Calculated properties

MACE-MPA-0 (machine-learned potential) predicts that SrCdS₂O₈ (#164) has a lowest zone-centre optic mode frequency (negative when imaginary) of -56.37 1/cm.
hybrid DFT (HSE06) gives HfZrZnIn intermetallic (#139) (at 15 GPa) a lowest zone-centre optic mode frequency (negative when imaginary) of 93.09 1/cm.
DFT (PBEsol) predicts that ordered Ga₀.₁₂₅Al₀.₈₇₅N (#65) (+1% biaxial strain in the (001) plane) has a lowest zone-centre optic mode frequency (negative when imaginary) of 170.8 1/cm, an average lattice thermal conductivity at 300 K of 26.42 W m-1 K-1 and a lattice thermal conductivity (κ_xx + κ_yy + κ_zz)/3 at 300 K with one isotope per element of 26.52 W m-1 K-1.
EAM (force field) gives TaNiCuAl intermetallic (#216) a lowest zone-centre optic mode frequency (negative when imaginary) of 173.0 1/cm.